First-principles data

Crystal, Symmetry, Theory, L*, "CIELAB a* (+ red, − green)", Colour coordinate b*, Colour coordinate C* (CIELAB)
NiPd3Si4, P2_1/m, r2SCAN, 75, 0.00, -1, 1
CaSn2Se4, Cmcm, r2SCAN+rVV10, 64, 1, -9, 9
NbRhPtZn, I-4m2, r2SCAN, 78, -1, -2, 2
Ti4GaGe7, I-4m2, r2SCAN, 79, -1, 0.00, 1
LaHfRh2, P4/mmm, r2SCAN, 78, -1, 10, 10
Zr3TiC2Sb2, P3m1, r2SCAN, 77, 0.00, 9, 9
Y7Ir2Te2, Imm2, r2SCAN, 68, 6, 4, 7
Ba2Pd3Ga, Cmcm, r2SCAN, 75, -2, 6, 6
Y4FeGa12, Im-3m, r2SCAN, 83, 1, -1, 1
Pd5ZnIn2, Pbam, r2SCAN, 83, 1, 8, 8
Sc5Mo2C7, Cmmm, r2SCAN, 71, 0.00, -2, 2
Hf3Ru4Ga, R-3m, r2SCAN, 74, 0.00, -3, 3
CeNi5, P6/mmm, r2SCAN, 84, -1, 2, 2
CaMg4Si3, P4/mmm, r2SCAN, 76, -2, -3, 4
ErPt3Al5, Pnma, r2SCAN, 79, 4, 10, 11
CaTl3, Pm-3m, r2SCAN, 94, 0.00, 3, 3
Y2Ir2ZnAl, Ibam, r2SCAN, 79, 4, 1, 4
Ba2C2At, C2/c, r2SCAN+rVV10, 38, 11, 6, 12
Pd5Au6In, Cmmm, r2SCAN, 80, 1, 6, 6
Ir2NiGa, Fm-3m, r2SCAN, 81, -1, 1, 1
In11Sn, P6/mmm, r2SCAN, 96, 0.00, 0.00, 0.00
Sc4RhPd2, Cmmm, r2SCAN, 75, 3, 17, 17
ZrCoSn, P-62m, r2SCAN, 79, 0.00, 2, 2
B2 ScMg, Pm-3m, r2SCAN, 81, -4, 1, 5